Simulation summary

Formula; System; Functional; Remark; log₁₀ of the reaction probability per gas-surface collision at 300 °C, without blocking by the layer
the reaction Rh(C2H4)2(acac)* → Rh(CH3C(O)CHC(CH2)O)(C2H4)2* + H* on Rh(211) precovered with 7.3 CO per nm²; 1.78 nm² cell, acac: acetylacetonate; harmonic transition-state theory on RPBE//rev-vdW-DF2; may be too fast, as any rise to the separated fragments isn't counted; -35.1
the reaction Mo((CH3)3CN)2Cl2* → Mo((CH3)3CN)2Cl* + Cl* on Mo(110) precovered with 2.3 (CH3)3CN per nm²; 1.75 nm² cell; harmonic transition-state theory on r²SCAN+rVV10//rev-vdW-DF2; "the same calculation in rev-vdW-DF2 missed its lab check on clean surfaces' barriers; the saddle has no imaginary mode on a rigid slab; may be too fast, as any rise to the separated fragments isn't counted"; 0.0
HCOOH* → COOH* + H* on Ru(0001) with 1.3 2,3-dimethylbutadiene molecules per nm² preadsorbed; 1.59 nm² cell, dmbd: 2,3-dimethylbutadiene; harmonic transition-state theory on r²SCAN+rVV10//rev-vdW-DF2; "the same calculation in rev-vdW-DF2 missed its lab check on clean surfaces' barriers; any barrier to entering the layer is left out"; 0.0
the reaction Si3H8* → SiH3SiHSiH3* + H* on Ni/Si-terminated NiSi(111) precovered with 1.3 iPr-amd per nm²; 1.54 nm² cell, iPr-amd: N,N'-diisopropylacetamidinate; harmonic transition-state theory on r²SCAN+rVV10//rev-vdW-DF2; "the same calculation in rev-vdW-DF2 missed its lab check on clean surfaces' barriers; a lower path, on which other bonds change too, may exist"; -4.2